r²SCAN gives Zn substituting for Ge in Fe3Ge (space group No. 225) (1 in 8) (remark: doubtful) a substitution energy E_sub of 0.31 eV.
PBEsol+DMFT gives Au substituting for Co in Heusler MnCo2Si (space group No. 225) (1 in 16) a maximum long-time d-shell magnetic moment in the paramagnetic phase of 3.367 μB and an instantaneous d-shell moment (maximum over sites) of 3.550 μB.
r²SCAN predicts that the (100) surface of CaMgPt2Al (space group No. 119) (10.2 Å film) has an average nearest-neighbour interatomic distance of 2.622 angstrom, a separation of the film's two opposite outermost atomic planes of 8.489 angstrom and a minimum interatomic distance of 2.448 angstrom.
GGA-PBEsol gives Zr2PtNiGe4 (space group No. 6) a D(E) averaged from about 0.4 eV below to about 0.4 eV above EF of 0.462 states/eV per atom.
HISS predicts that the (100) surface of YGeS (space group No. 139) (5.6 Å film) (remark: doubtful: it includes the strain energy of another functional's geometry) has a surface energy per unit area of 1.17 J m⁻².
HSE predicts that the neutral Cu interstitial in Ga6As5Sb (space group No. 6) (48-atom cell) has a calculated largest energy gap near the Fermi level of 0.706 eV and a calculated ε(lowest unoccupied) − ε(highest occupied) of 0.000 eV.
As measured, bulk LiCl (rock salt, Fm-3m) has a band gap of 9.4 eV (mostly low-temperature values). HSE12s gives the (10-10) surface of LiCl (space group No. 194) (12.3 Å film) a calculated Eg (direct) of 7.062 eV.
GGA-PBEsol gives a (001)-cut slab of LaCuIn2 (about 11 Å thick (on the ordered crystal's own axes), with Al for the outermost In) an average nearest-neighbour interatomic distance of 2.773 angstrom, a distance between the outermost atomic planes of 9.572 angstrom and a separation between a replacement atom and the closest atom in the rest of the thin film of 2.652 angstrom.
r²SCAN predicts that Rb3KZn2Ge2 (space group No. 6) has a lattice parameter along the a axis of 6.588 angstrom, a b-axis lattice constant of 6.310 angstrom and a lattice parameter c of 6.823 angstrom.
rSCAN gives VTaGe (space group P-62m) (remark: doubtful: it includes the strain energy of another functional's geometry) an E_form of -0.43 eV atom⁻¹.
r²SCAN-L gives VW3N4 (space group No. 44) (remark: doubtful: it includes the strain energy of another functional's geometry) an E_form of -0.50 eV atom⁻¹.
LDA gives Pt substituting for Ir in Mg4IrZn (space group No. 140) (1 in 8) (remark: doubtful: it includes the strain energy of another functional's geometry) a substitution energy E_sub of -0.85 eV.